Relaxed structures from a DFT study of these cases:
- an O vacancy with 2 N in place of 2 O beside it near the interface of monoclinic HfO2(001) on amorphous SiO2
- an O vacancy near the interface of monoclinic HfO2(001) on amorphous SiO2

They can include metastable forms and reference structures, such as a clean host or a free molecule. Learned potentials proposed many of the starting structures, and made any amorphous part.

A periodic cell (Hf50N2O175Si39, charge -1, net moment 1 μB), relaxed in r2SCAN:
266
Lattice="11.4649 0 0 0.1224 11.5557 0 0 0 26.6217" pbc="T T T"
O 10.489 1.829 0.103
O 0.518 4.079 0.052
O 2.86 8.634 0.082
O 7.922 8.831 0.124
O 3.445 11.319 0.09
O 1.142 6.732 0.177
O 6.153 4.168 0.309
O 2.774 2.294 0.504
O 9.625 5.299 0.517
O 0.573 9.311 0.489
O 7.441 0.241 0.635
Hf 5.665 11.4 0.721
O 5.427 7.021 0.774
Hf 3.517 6.775 0.975
Hf 9.985 9.011 0.983
Hf 0.775 2.227 1.223
Hf 7.758 4.48 1.257
Hf 9.116 0.778 1.411
Hf 4.729 3.188 1.397
Hf 0.125 5.583 1.583
Hf 2.399 10.088 1.554
Hf 6.81 7.974 1.698
O 1.194 0.31 1.775
O 8.301 2.671 1.807
O 3.61 4.883 1.752
O 5.86 9.723 1.91
O 10.621 7.349 1.997
O 5.47 1.434 2.368
O 10.125 10.678 2.397
O 0.91 3.767 2.538
O 7.741 6.155 2.471
O 3.288 8.351 2.571
O 10.807 1.737 2.722
O 8.608 8.657 2.736
O 6.29 4.006 2.829
O 1.689 6.272 2.795
O 3.859 10.954 2.783
O 3.538 2.836 3.237
O 10.328 5.111 3.225
O 8.14 0.544 3.3
O 1.234 9.721 3.257
O 5.882 7.566 3.513
Hf 7.135 2.281 3.706
Hf 2.616 4.609 3.704
Hf 9.494 6.963 3.729
Hf 0.322 11.546 3.654
Hf 4.831 9.339 3.775
Hf 3.97 1.039 4.052
Hf 1.772 7.928 4.146
Hf 8.656 10.286 4.119
Hf 10.856 3.337 4.154
Hf 6.322 5.673 4.194
O 1.938 0.734 4.426
O 8.847 3.039 4.488
O 4.325 5.375 4.477
O 6.649 9.999 4.48
O 11.229 7.556 4.561
O 5.868 1.29 5.049
O 10.543 10.534 5.047
O 1.31 3.617 5.09
O 8.227 5.912 5.12
O 3.651 8.227 5.179
O 11.137 1.444 5.289
O 6.592 3.751 5.391
O 2.066 6.066 5.397
O 8.953 8.37 5.391
O 4.378 10.706 5.379
O 3.595 2.021 5.912
O 1.367 8.99 5.913
O 10.494 4.35 5.953
O 8.27 11.254 5.953
O 5.969 6.563 6.079
Hf 1.58 1.697 6.29
Hf 6.282 10.916 6.34
Hf 8.471 4.03 6.354
Hf 3.934 6.331 6.388
Hf 10.85 8.62 6.367
Hf 9.906 0.399 6.719
Hf 5.321 2.694 6.744
Hf 0.77 5.044 6.785
Hf 7.713 7.34 6.829
Hf 3.108 9.63 6.795
O 8.923 2.19 7.096
O 4.37 4.481 7.127
O 6.726 9.1 7.149
O 2.2 11.452 7.131
O 11.32 6.847 7.207
O 6.209 0.996 7.687
O 1.66 3.324 7.696
O 10.902 10.274 7.653
O 0.069 1.283 7.827
O 8.582 5.626 7.771
O 4.04 7.914 7.794
O 7.013 3.596 7.99
O 2.465 5.886 8.012
O 4.795 10.461 7.998
O 9.373 8.198 8.063
O 2.01 9.233 8.503
O 8.874 0.068 8.581
O 4.259 2.349 8.585
O 11.155 4.708 8.577
O 6.71 7.025 8.726
Hf 7.9 1.832 8.913
Hf 1.038 11.066 8.932
Hf 3.34 4.176 8.954
Hf 5.697 8.786 9.039
Hf 10.249 6.499 9.068
Hf 0.121 2.841 9.308
Hf 4.7 0.503 9.373
Hf 7.134 5.171 9.438
Hf 2.544 7.518 9.444
Hf 9.455 9.831 9.48
O 9.605 2.507 9.786
O 5.123 4.864 9.806
O 7.421 9.547 9.803
O 0.58 7.007 9.885
O 2.861 11.547 9.852
O 11.356 9.9 10.195
O 6.606 0.776 10.291
O 0.467 1.043 10.274
O 2.021 3.154 10.28
O 8.986 5.362 10.409
O 4.462 7.688 10.429
O 7.324 3.246 10.536
O 2.869 5.542 10.606
O 5.134 10.164 10.649
O 9.695 7.868 10.742
O 4.306 1.493 11.149
O 2.188 8.806 11.097
O 11.252 3.841 11.22
O 9.085 10.855 11.318
Hf 2.193 1.308 11.352
O 6.744 6.066 11.511
Hf 9.228 3.591 11.585
Hf 4.745 5.848 11.605
Hf 0.164 8.18 11.656
Hf 7.098 10.438 11.676
Hf 6.13 2.154 11.817
Hf 1.533 4.567 11.996
Hf 3.805 9.33 12.092
O 5.003 3.837 12.414
Hf 8.436 6.982 12.387
O 7.5 8.715 12.437
O 1.522 6.774 12.515
N 0.913 0.465 12.723
Hf 10.564 11.359 12.709
O 2.538 2.881 12.799
O 7.288 0.702 12.932
O 9.644 1.845 12.916
O 11.096 9.526 12.887
O 4.089 7.525 12.991
O 7.508 3.131 13.061
O 9.348 4.854 13.125
O 10.504 6.951 13.116
O 5.368 10.607 13.138
O 3.296 5.262 13.273
Si 3.968 3.17 13.512
Si 2.736 6.757 13.588
O 4.85 1.682 13.661
Si 8.232 1.848 13.728
O 0.495 4.699 13.656
N 2.42 9.624 13.797
Si 2.017 11.269 13.804
Si 10.607 5.507 13.928
Si 5.149 0.162 14.315
O 8.073 6.862 14.365
O 10.151 11.162 14.666
O 3.843 3.525 15.047
O 2.283 7.276 15.05
Si 1.823 8.852 15.215
O 6.388 0.294 15.335
O 1.637 0.214 15.366
O 8.236 1.939 15.353
O 4.182 11.281 15.391
O 10.458 5.386 15.542
O 0.239 9.034 15.485
O 9.066 8.965 15.606
Si 10.352 9.935 15.706
Si 8.229 7.594 15.776
Si 6.948 1.485 16.26
Si 2.902 11.1 16.332
O 5.951 2.759 16.448
O 6.766 7.896 16.387
Si 4.56 3.593 16.471
O 2.547 9.536 16.529
O 4.742 5.167 16.769
O 8.909 6.738 17.004
Si 10.226 5.819 17.075
O 10.41 10.493 17.246
O 3.491 2.945 17.48
O 11.516 6.668 17.595
O 4.544 7.74 17.593
O 3.054 0.283 17.719
O 7.204 0.861 17.727
Si 6.05 8.36 17.738
O 6.269 9.958 17.822
Si 4.148 6.189 17.881
O 2.562 6.015 18.031
O 10.045 4.623 18.199
Si 3.001 1.744 18.414
Si 1.167 6.398 18.734
Si 7.065 11.097 18.659
O 1.464 1.978 18.808
Si 10.159 10.631 18.826
O 8.552 10.645 19.149
O 4.891 5.732 19.246
O 6.587 7.757 19.166
O 10.773 0.425 19.341
O 4.022 1.726 19.65
O 1.383 7.707 19.64
Si 10.695 4.395 19.696
O 0.647 5.185 19.682
O 10.839 9.418 19.68
Si 0.343 1.532 19.886
O 6.038 11.392 19.883
Si 6.077 6.489 20.033
O 10.926 2.858 20.127
O 7.319 5.502 20.293
Si 0.744 8.954 20.414
O 1.859 10.142 20.417
Si 4.861 0.789 20.657
O 9.757 4.971 20.889
O 1.158 0.991 21.206
O 3.697 0.01 21.522
O 5.846 1.742 21.5
Si 8.287 5.08 21.518
O 5.421 6.858 21.482
Si 2.213 11.245 21.563
O 5.191 4.216 21.97
O 0.475 8.56 21.976
O 7.728 3.652 22.12
Si 6.235 3.036 22.36
Si 5.004 5.721 22.558
O 8.256 6.25 22.663
O 1.736 10.601 22.998
O 3.518 5.843 23.116
Si 0.73 9.345 23.372
O 5.982 5.836 23.843
O 6.057 2.501 23.891
O 10.771 9.828 23.944
Si 7.367 6.623 23.985
O 10.106 0.701 24.333
O 7.071 8.178 24.27
O 11.224 2.979 24.414
O 1.698 4.666 24.362
O 8.265 10.401 24.507
O 3.537 1.427 24.587
Si 3.205 5.174 24.571
O 1.318 8.402 24.556
O 10.698 5.497 24.75
Si 9.793 10.762 24.808
Si 4.811 2.434 24.904
O 4.135 3.891 24.929
Si 0.318 4.353 25.066
Si 11.083 1.604 25.205
O 8.134 6.025 25.284
Si 7.252 9.416 25.318
O 1.123 1.056 25.652
O 3.432 6.215 25.725
O 5.923 10.204 25.737
Si 9.671 6.215 25.768
Si 2.757 1.087 25.973
O 10.119 7.728 25.99
Si 1.363 8.216 26.166
O 5.222 1.834 26.372
O 9.961 10.761 26.424

A periodic cell (Hf50N2O175Si39, charge +4, net moment 2 μB), relaxed in r2SCAN:
266
Lattice="11.4649 0 0 0.1224 11.5557 0 0 0 26.6217" pbc="T T T"
O 0.557 4.061 0.03
O 10.505 1.79 0.114
O 1.243 6.714 0.093
O 2.952 8.612 0.089
O 7.974 8.787 0.107
O 3.465 11.303 0.08
O 6.191 4.122 0.317
O 2.812 2.271 0.538
O 9.683 5.252 0.518
O 0.646 9.264 0.474
O 7.476 0.216 0.635
O 5.405 6.987 0.74
Hf 5.705 11.363 0.678
Hf 10.032 8.974 0.962
Hf 3.524 6.789 1.111
Hf 0.807 2.189 1.201
Hf 7.809 4.436 1.235
Hf 9.153 0.733 1.401
Hf 4.766 3.147 1.389
Hf 2.446 10.088 1.535
Hf 0.134 5.511 1.572
Hf 6.841 7.93 1.635
O 1.227 0.277 1.788
O 8.349 2.636 1.842
O 3.678 4.865 1.782
O 5.905 9.681 1.906
O 10.713 7.311 2.005
O 5.512 1.417 2.397
O 7.78 6.127 2.44
O 10.174 10.64 2.425
O 0.943 3.748 2.531
O 3.331 8.332 2.584
O 10.859 1.704 2.744
O 1.754 6.261 2.748
O 8.648 8.618 2.715
O 6.346 3.978 2.838
O 3.904 10.928 2.777
O 3.557 2.802 3.241
O 10.349 5.059 3.201
O 8.175 0.501 3.299
O 1.277 9.69 3.257
O 5.912 7.523 3.477
Hf 7.181 2.238 3.684
Hf 2.659 4.57 3.676
Hf 9.534 6.931 3.687
Hf 4.902 9.316 3.745
Hf 0.365 11.509 3.652
Hf 4.014 1.012 4.031
Hf 10.893 3.294 4.142
Hf 1.801 7.909 4.124
Hf 8.718 10.255 4.099
Hf 6.362 5.64 4.152
O 1.981 0.698 4.453
O 4.361 5.337 4.488
O 6.711 9.981 4.483
O 8.898 2.954 4.556
O 11.271 7.506 4.577
O 5.903 1.259 5.069
O 1.339 3.578 5.095
O 8.259 5.879 5.1
O 10.593 10.496 5.091
O 3.688 8.196 5.169
O 11.179 1.416 5.334
O 6.638 3.725 5.408
O 2.094 6.033 5.388
O 8.997 8.34 5.37
O 4.418 10.673 5.357
O 3.637 2.02 5.914
O 10.531 4.369 5.933
O 1.41 8.976 5.916
O 8.331 11.291 5.958
O 6 6.556 6.054
Hf 1.635 1.69 6.268
Hf 8.523 4.004 6.34
Hf 3.978 6.313 6.342
Hf 10.897 8.597 6.331
Hf 6.332 10.942 6.29
Hf 9.961 0.38 6.74
Hf 5.362 2.692 6.724
Hf 0.801 5.035 6.734
Hf 7.749 7.306 6.75
Hf 3.172 9.604 6.74
O 6.779 9.092 7.101
O 4.413 4.482 7.159
O 11.365 6.83 7.238
O 2.278 11.436 7.163
O 9.104 2.244 7.274
O 6.282 1.015 7.711
O 1.667 3.341 7.713
O 8.617 5.63 7.747
O 10.955 10.233 7.723
O 4.07 7.912 7.79
O 0.158 1.247 7.891
O 4.836 10.487 7.938
O 7.062 3.577 8.008
O 2.487 5.889 8.019
O 9.398 8.178 8.035
O 2.027 9.205 8.51
O 8.908 0.04 8.606
O 4.262 2.337 8.577
O 11.128 4.673 8.579
O 6.733 7.005 8.697
Hf 7.923 1.805 8.931
Hf 3.366 4.164 8.937
Hf 5.786 8.788 8.902
Hf 1.156 11.029 8.875
Hf 10.235 6.476 9.014
Hf 4.713 0.511 9.329
Hf 0.15 2.876 9.275
Hf 7.142 5.16 9.405
Hf 2.58 7.475 9.394
Hf 9.466 9.766 9.412
O 7.485 9.568 9.736
O 5.139 4.831 9.854
O 0.583 7.055 9.916
O 2.89 11.516 9.959
O 9.685 2.095 10.184
O 6.584 0.798 10.3
O 0.542 1.032 10.296
O 2.003 3.113 10.277
O 9.004 5.311 10.347
O 4.5 7.703 10.422
O 11.327 10.123 10.402
O 7.383 3.243 10.541
O 5.228 10.156 10.475
O 2.878 5.537 10.604
O 9.702 7.916 10.716
O 4.288 1.514 11.142
O 2.233 8.868 11.122
O 11.234 3.827 11.212
O 9.085 10.809 11.346
Hf 2.236 1.361 11.424
O 6.756 6.049 11.531
Hf 10.536 0.485 11.567
Hf 9.181 3.662 11.646
Hf 4.76 5.807 11.633
Hf 0.16 8.17 11.582
Hf 7.093 10.477 11.61
Hf 6.11 2.188 11.823
Hf 4.011 9.219 11.789
Hf 1.502 4.604 12.004
Hf 8.361 7.06 12.422
O 7.294 8.718 12.36
O 5.006 3.876 12.473
O 1.512 6.802 12.455
N 0.768 0.639 12.811
O 2.526 2.944 12.803
O 7.181 0.659 12.903
O 9.608 1.752 12.932
O 5.173 10.656 12.947
O 4.037 7.617 13.021
O 7.547 3.08 13.087
O 9.301 5.012 13.102
O 10.488 7.122 13.096
O 0.532 9.41 13.132
O 3.268 5.32 13.296
O 4.77 1.713 13.603
Si 3.943 3.221 13.566
O 0.421 4.816 13.612
Si 2.696 6.817 13.569
Si 8.173 1.717 13.725
Si 10.562 5.657 13.94
N 1.299 9.88 14.076
Si 4.879 0.15 14.195
Si 0.525 0.016 14.341
O 8.103 7.039 14.371
O 10.594 11.112 14.784
O 3.584 11.265 14.8
O 2.171 7.409 14.984
O 3.77 3.526 15.094
O 8.055 1.608 15.322
O 5.926 0.197 15.402
O 10.411 5.523 15.53
Si 1.494 8.785 15.498
O 8.837 9.269 15.554
O 1.266 0.507 15.697
Si 8.185 7.776 15.802
O 11.399 8.783 15.858
Si 10.236 9.959 15.926
Si 2.733 11.272 16.184
Si 6.722 1.333 16.27
O 5.868 2.705 16.417
O 6.71 7.879 16.41
Si 4.517 3.606 16.524
O 2.378 9.7 16.479
O 4.762 5.177 16.771
O 9.048 7.05 16.979
Si 10.261 5.988 17.083
O 3.369 0.421 17.382
O 10.269 10.604 17.381
O 0.165 6.72 17.542
O 3.441 3.047 17.574
O 4.501 7.723 17.623
O 7.062 0.76 17.723
Si 6.005 8.329 17.788
Si 4.16 6.159 17.926
O 6.214 9.917 17.865
O 2.577 5.984 18.052
O 10.017 4.808 18.192
Si 3.04 1.702 18.357
O 1.474 1.628 18.686
Si 6.975 11.045 18.741
Si 1.211 6.457 18.754
Si 10.061 10.66 18.995
O 6.58 7.716 19.184
O 4.905 5.695 19.278
O 8.458 10.638 19.268
O 10.665 0.441 19.515
O 4.004 1.635 19.619
O 1.447 7.816 19.575
Si 10.703 4.469 19.663
O 0.617 5.316 19.724
O 10.803 9.407 19.715
Si 0.351 1.518 19.86
O 11.05 2.924 19.912
O 5.965 11.318 19.967
Si 6.084 6.458 20.073
O 7.333 5.486 20.324
Si 0.754 9 20.408
O 1.799 10.247 20.419
Si 4.815 0.765 20.706
O 9.764 4.894 20.908
O 1.154 1.1 21.227
O 5.802 1.747 21.507
Si 8.3 5.031 21.535
O 5.428 6.842 21.52
O 3.648 0.05 21.602
Si 2.162 11.326 21.589
O 5.165 4.213 22.028
O 0.527 8.552 21.96
O 7.718 3.615 22.127
Si 6.223 3.025 22.364
Si 5.021 5.72 22.607
O 8.29 6.184 22.702
O 1.658 10.67 23.012
O 3.543 5.872 23.215
Si 0.745 9.348 23.348
O 6.065 2.511 23.91
O 5.995 5.82 23.899
Si 7.397 6.58 23.999
O 10.774 9.713 23.985
O 10.164 0.623 24.329
O 1.69 4.541 24.303
O 7.12 8.142 24.263
O 11.169 2.935 24.416
O 1.423 8.425 24.514
O 8.283 10.395 24.525
O 3.546 1.465 24.594
Si 3.158 5.085 24.565
O 10.727 5.475 24.734
Si 9.823 10.703 24.806
Si 4.84 2.436 24.922
O 4.158 3.911 25.048
Si 0.303 4.294 25.033
Si 11.091 1.559 25.205
O 8.152 6.008 25.332
Si 7.287 9.378 25.294
O 1.146 1.081 25.697
O 5.952 10.144 25.75
O 3.179 6.14 25.815
Si 9.702 6.171 25.761
Si 2.788 1.087 25.975
O 10.196 7.665 26.027
Si 1.474 8.247 26.102
O 5.246 1.796 26.384
O 9.998 10.713 26.438

A periodic cell (Hf50N2O175Si39, charge -2), relaxed in r2SCAN:
266
Lattice="11.4649 0 0 0.1224 11.5557 0 0 0 26.6217" pbc="T T T"
O 0.541 4.074 0.043
O 10.512 1.821 0.088
O 2.883 8.64 0.081
O 7.946 8.832 0.11
O 3.469 11.315 0.078
O 1.172 6.722 0.196
O 6.162 4.17 0.292
O 2.782 2.289 0.495
O 9.654 5.291 0.52
O 0.591 9.302 0.506
O 7.463 0.245 0.605
Hf 5.686 11.403 0.707
O 5.45 7.02 0.75
Hf 3.542 6.778 0.972
Hf 9.999 9.012 0.986
Hf 0.788 2.225 1.222
Hf 7.767 4.485 1.242
Hf 9.128 0.784 1.402
Hf 4.743 3.193 1.397
Hf 0.137 5.576 1.591
Hf 2.414 10.092 1.552
O 3.616 4.888 1.734
Hf 6.824 7.978 1.687
O 1.199 0.307 1.755
O 8.318 2.679 1.788
O 5.869 9.727 1.885
O 10.633 7.348 1.993
O 5.48 1.43 2.351
O 10.133 10.681 2.378
O 0.919 3.763 2.533
O 7.749 6.158 2.451
O 3.295 8.348 2.551
O 10.816 1.738 2.72
O 8.618 8.659 2.724
O 6.3 4.006 2.81
O 1.692 6.266 2.803
O 3.868 10.957 2.77
O 3.561 2.85 3.228
O 10.334 5.111 3.222
O 8.145 0.551 3.273
O 1.25 9.731 3.258
O 5.891 7.574 3.49
Hf 0.21 -0.001 3.655
Hf 7.144 2.287 3.7
Hf 2.623 4.613 3.709
Hf 9.496 6.967 3.729
Hf 4.84 9.346 3.762
Hf 3.975 1.046 4.042
Hf 1.771 7.927 4.138
Hf 8.66 10.294 4.11
Hf 10.864 3.344 4.161
Hf 6.324 5.678 4.186
O 1.938 0.779 4.384
O 8.858 3.033 4.484
O 4.325 5.394 4.451
O 6.652 10.014 4.46
O 11.229 7.544 4.56
O 5.869 1.31 5.025
O 10.546 10.55 5.023
O 1.318 3.629 5.081
O 8.228 5.923 5.1
O 3.644 8.248 5.136
O 11.147 1.46 5.308
O 6.602 3.77 5.37
O 2.068 6.073 5.4
O 8.957 8.387 5.38
O 4.379 10.72 5.353
O 3.595 2.015 5.902
O 10.503 4.368 5.948
O 1.358 8.962 5.908
O 8.272 11.286 5.917
O 5.959 6.581 6.046
Hf 1.585 1.718 6.29
Hf 6.275 10.94 6.335
Hf 8.477 4.039 6.353
Hf 3.925 6.344 6.387
Hf 10.848 8.611 6.37
Hf 9.899 0.403 6.715
Hf 5.317 2.722 6.738
Hf 0.78 5.052 6.802
Hf 7.691 7.356 6.824
Hf 3.1 9.644 6.757
O 2.129 11.432 7.022
O 8.953 2.212 7.107
O 4.347 4.501 7.094
O 6.722 9.132 7.128
O 11.331 6.855 7.24
O 10.88 10.27 7.613
O 6.21 1.018 7.654
O 1.654 3.33 7.678
O 8.579 5.638 7.741
O 3.995 7.957 7.716
O 0.086 1.279 7.897
O 7.017 3.604 7.962
O 2.455 5.905 8.034
O 4.763 10.497 7.964
O 9.354 8.181 8.067
O 8.811 0.051 8.52
O 1.997 9.278 8.504
O 4.295 2.403 8.559
O 11.166 4.699 8.597
O 6.689 7.043 8.665
Hf 7.882 1.848 8.913
Hf 1.058 11.099 8.883
Hf 3.345 4.196 8.986
Hf 5.609 8.8 9.017
Hf 10.25 6.503 9.098
Hf 4.645 0.548 9.372
Hf 0.164 2.861 9.355
Hf 7.126 5.201 9.406
Hf 9.33 9.829 9.437
Hf 2.515 7.552 9.477
O 2.659 0.246 9.662
O 9.618 2.435 9.818
O 5.134 4.879 9.767
O 7.33 9.496 9.803
O 0.545 7.054 9.963
O 4.453 7.574 10.22
O 11.234 10.105 10.175
O 6.579 0.82 10.264
O 2.016 3.181 10.252
O 9.005 5.326 10.341
O 0.398 0.98 10.456
O 7.331 3.29 10.505
O 2.857 5.561 10.642
O 5.014 10.182 10.64
O 9.692 7.868 10.783
O 4.306 1.562 11.135
O 2.135 8.848 11.12
O 11.242 3.837 11.22
O 8.913 10.9 11.181
O 6.793 6.159 11.444
Hf 2.218 1.171 11.611
Hf 9.208 3.6 11.557
Hf 4.772 5.99 11.555
Hf 6.957 10.435 11.66
Hf 6.093 2.215 11.792
Hf 0.171 8.177 11.777
Hf 10.796 11.516 11.857
Hf 1.548 4.527 11.989
Hf 3.44 9.877 12.267
O 5.095 3.98 12.38
Hf 8.421 7.06 12.412
O 7.495 8.778 12.497
O 1.544 6.767 12.611
O 10.969 9.742 12.658
O 9.63 1.63 12.752
O 2.611 2.918 12.813
O 7.174 0.643 12.91
O 4.116 7.514 12.897
N 0.839 0.589 13.015
O 7.631 3.06 13.022
O 9.353 4.934 13.053
O 10.529 7.032 13.234
O 5.228 10.702 13.163
O 3.311 5.201 13.312
Si 3.997 3.447 13.502
Si 8.253 1.684 13.611
O 4.945 1.88 13.609
O 0.466 4.68 13.635
Si 2.848 6.761 13.576
Si 10.605 5.514 13.924
N 2.043 9.748 13.972
Si 5.038 0.352 14.254
Si 0.99 11.139 14.338
O 8.072 6.854 14.395
O 10.9 10.823 14.897
O 3.722 0.196 15.127
O 3.961 3.601 15.088
O 2.565 7.267 15.088
O 8.257 1.681 15.245
O 6.176 0.266 15.402
Si 2.006 8.784 15.369
O 10.427 5.301 15.535
O 9.276 8.842 15.615
O 1.374 0.158 15.837
Si 8.308 7.552 15.807
O 0.481 8.675 15.95
Si 10.631 9.642 15.956
Si 6.962 1.402 16.221
Si 2.939 11.191 16.32
O 6.877 7.948 16.435
O 6.087 2.761 16.455
Si 4.685 3.587 16.499
O 2.919 9.572 16.495
O 4.888 5.148 16.865
O 8.94 6.656 17.04
Si 10.246 5.715 17.079
O 10.429 10.251 17.444
O 3.614 2.944 17.517
O 0.094 6.521 17.591
O 4.633 7.703 17.639
O 3.328 0.284 17.711
O 7.291 0.795 17.687
Si 6.125 8.345 17.782
Si 4.224 6.161 17.935
O 6.313 9.939 17.896
O 2.631 5.993 18.06
O 10.074 4.529 18.222
Si 3.114 1.719 18.418
Si 1.209 6.331 18.735
Si 7.111 11.098 18.689
O 1.547 1.867 18.765
Si 10.175 10.562 18.985
O 6.672 7.724 19.202
O 4.921 5.733 19.336
O 8.569 10.66 19.272
O 10.832 0.367 19.38
O 1.359 7.669 19.616
O 4.037 1.757 19.735
Si 10.75 4.329 19.709
O 0.701 5.126 19.7
Si 0.433 1.469 19.871
O 10.816 9.386 19.91
O 6.076 11.44 19.889
O 11.024 2.798 20.127
Si 6.145 6.472 20.076
O 7.378 5.468 20.319
O 1.902 10.069 20.446
Si 0.782 8.884 20.48
Si 4.891 0.79 20.694
O 9.812 4.896 20.912
O 1.242 0.944 21.199
Si 8.343 5.037 21.543
O 5.515 6.859 21.533
O 3.875 11.505 21.535
O 5.87 1.716 21.572
Si 2.27 11.189 21.572
O 5.246 4.211 21.987
O 0.592 8.45 22.037
O 7.776 3.615 22.148
Si 6.275 3.025 22.397
Si 5.055 5.712 22.582
O 8.304 6.209 22.688
O 1.781 10.564 23.011
O 3.558 5.841 23.11
Si 0.78 9.309 23.396
O 6.096 2.523 23.935
O 6.02 5.812 23.877
O 10.808 9.811 23.917
Si 7.403 6.606 23.999
O 10.14 0.686 24.314
O 1.71 4.686 24.346
O 7.107 8.164 24.26
O 11.257 2.97 24.404
O 8.301 10.385 24.482
O 3.563 1.431 24.582
Si 3.219 5.185 24.566
O 1.344 8.378 24.588
O 10.711 5.485 24.746
Si 9.83 10.745 24.788
Si 4.827 2.444 24.916
O 4.137 3.894 24.928
Si 0.34 4.348 25.06
Si 11.111 1.592 25.193
O 8.159 6.021 25.308
Si 7.282 9.413 25.303
O 1.147 1.036 25.628
O 3.448 6.232 25.711
O 5.954 10.207 25.712
Si 9.701 6.211 25.777
Si 2.776 1.083 25.966
O 10.15 7.723 25.987
Si 1.384 8.206 26.192
O 5.231 1.837 26.378
O 9.993 10.746 26.401
